Calculated properties

Pt<sub>3</sub>Pd<sub>2</sub>Zn<sub>4</sub> [P-3m1]
functional: BLYP
remark: doubtful: it includes the strain energy of another functional's geometry
formation energy per atom: -0.5 eV atom⁻¹

Ir2Ni4In2C [P4/mmm], neutral In-on-Ir antisite, 36-atom cell, from the pure elements
functional: r2SCAN+rVV10
formation enthalpy: 1.5 eV

In<sub>5</sub>AlP<sub>5</sub>Sb [P3m1], P-site Ge (site 2 of 5), site fraction 1/15
functional: LDA
remark: doubtful
total magnetization of the cell: 0.265 Bohr magnetons
maximum local spin moment: 0.016 Bohr magnetons

RuRh<sub>3</sub>Al<sub>4</sub> [Pmmm], neutral Ru vacancy, supercell of 32 atoms
functional: r²SCAN
DOS within ~0.4 eV of E<sub>F</sub>: 0.243 states/eV per atom

RhPCl<sub>2</sub>, sheet
functional: AM05
remark: doubtful
CBM depth below vacuum: 4.9 eV

Mg4Zr5 [I4/mmm], (100) surface, 4.7 Å film
functional: PET-OMat-S (machine-learned potential)
surface energy per unit area: 1.3 J m-2

SrSiAs2 [I-42d], (110) surface, 12.6 Å film
functional: HSE06
surface energy per unit area: 0.5 J m-2

RhPt<sub>2</sub>Cu<sub>2</sub>Ni<sub>3</sub> [C2/m]
functional: HISS
DOS within ~0.4 eV of E<sub>F</sub>: 0.591 states/eV per atom